Computed values

We ran transition-state theory on rev-vdW-DF2//r²SCAN+rVV10 on the reaction [C4H9S]* + HfCl4 → Cl* + [C4H9S]HfCl3* at a full inhibitor layer of butanethiol (bound by BuSH + OH* → C4H9S* + H2O; 3.8 per nm²) on hydroxylated monoclinic HfO2(-111), with 2.3 terminal OH and 2.3 bridging OH per nm² (1.31 nm² cell, gas at 10 Pa) (remark: not checked against measurements; from a constrained structure, not a true saddle; the top may be a constrained point on the way into the layer; the top of the way in, as none of the reaction's own was located; with estimated vibrations) and found that its Arrhenius activation energy of the reaction from the adsorbed state (250 °C) is 0.73 eV, its log10 of the rate constant of the reaction from the adsorbed state in s⁻¹ (250 °C) is 7.0 and its log10 of the forward rate per site in s⁻¹, ignoring the reverse reaction (250 °C) is -0.3.
We ran transition-state theory on rev-vdW-DF2//r²SCAN+rVV10 on the reaction N-H* + HfCp(NMe2)3 → N-Hf(C5H5)(NMe2)2* + HNMe2 (HfCp(NMe2)3 = (cyclopentadienyl)tris(dimethylamido)hafnium) on NH-covered TiN(111) with one group on every site that the next nitrogen layer would occupy (10 Pa gas pressure, 0.93 nm² cell) (remark: this method missed its lab check on sticking probabilities; a higher saddle may lie on the way; crowded by its periodic images; the saddle covers only part of the step) and found that its log10 of the net rate per site in s⁻¹, ignoring competing reactions (150 °C) is -18.3, its log10 of the net rate per site in s⁻¹, ignoring competing reactions (250 °C) is -15.9, its log10 of the net rate per site in s⁻¹, ignoring competing reactions (350 °C) is -14.2 and its log10 of the net rate per site in s⁻¹, ignoring competing reactions (450 °C) is -13.0.